Calculated properties

In4Pb3GeTe4 (Pm) was studied in rVV10 (remark: doubtful: the cell and its end members may not have kept one structure), where its energy of mixing from InGeTe and InPbTe in the R-3m structure equals 2.958 meV/atom.

In4PbGe3Te4 (Pm) was studied in HSE06+D3(BJ) (remark: doubtful: it includes the strain energy of another functional's geometry), where its energy of mixing from InGeTe and InPbTe in the R-3m structure equals -2.915 meV/atom.

In2PbGeTe2 (Cm) was studied in PET-OMAD-S (machine-learned potential) (remark: doubtful: it includes the strain energy of another functional's geometry), where its energy of mixing from InGeTe and InPbTe in the R-3m structure equals 3.295 meV/atom.